{"compound": "vapor-phase GaCl2(NSi2H6) splitting into neutral GaCl2 and NSi2H6 fragments", "method": "CCSD(T)//ωB97X-D3(BJ)", "remark": "not checked against measurements", "bond dissociation energy (BDE) at 0 K [eV]": 4.11}
{"compound": "amorphous In-Ga-Zn oxide (In:Ga:Zn = 1:2:1)", "system": "Ga atom (with a share of the trapped electrons; neighbours O at 1.88, 1.90 and 1.94 Å; nearest metal Ga at 2.52 Å; 1.66 Å from the defect) at an O vacancy (charge 0; the missing O was bonded to 3 Ga; nearest metals Ga at 1.5 Å, Ga at 1.7 Å, Ga at 2.6 Å, Ga at 3.4 Å and Zn at 3.4 Å)", "method": "HSE06 ΔSCF on r2SCAN geometries", "remark": "not checked against measurements; a learned potential made the glass", "core-electron binding energy shift ΔCEBE of Ga 2p from the Ga mean in the defect-free film [eV]": -0.26}
{"compound": "In-Ga-Zn oxide (amorphous, 4:1:1 metal atomic ratio)", "system": "O atom (neighbours In at 2.08 Å (which has 5 O), In at 2.16 Å (6 O), In at 2.17 Å (6 O), In at 2.50 Å (6 O)), sample 2, generated by quenching, no defect introduced, smeared by 1 eV, energy axis anchored to the peak position measured for ZnO", "method": "LAK with a full core hole on r2SCAN geometries", "remark": "such values missed their lab check; a learned potential made the glass", "X-ray absorption onset E_onset at the O K edge (0.25 Mb criterion) [eV]": 531.22, "O K-edge XAS centroid (528–548 eV) [eV]": 538.24, "X-ray absorption peak energy E_p (O K edge, 1st of 2 peaks) [eV]": 533.5, "O K-edge photoabsorption peak location (no. 2 of 2) [eV]": 538.8}
{"compound": "gaseous SnMe3Ph", "system": "name: trimethyl(phenyl)tin", "method": "ωB97X-D3(BJ)", "E_ZPE [eV]": 5.437}